Simulation summary

- 4H-SiC (P63mc), Al on Si's site, 4H polytype, hexagonal (h) Si site, charge -1, no free-carrier scattering, 1e20 defects/cm³: HSE06 (partly with r²SCAN force constants) + T-matrix and Boltzmann transport (remark: the same calculation in r2SCAN missed its lab check on dopants that give free carriers; the defect's scattering is probably a little low) lattice thermal conductivity at 300 K (perpendicular to c) 446 W/(m K), lattice thermal conductivity at 300 K (along c) 368 W/(m K)